We ran r2SCAN, with a core hole on LiTiIr2 [Fm-3m, No. 225] (element: Ir) and found that its mean Ir 4f7/2 BE (with core hole) is 59.79 eV and its span of 4f7/2 XPS binding energies over all iridium sites is 0.00 eV.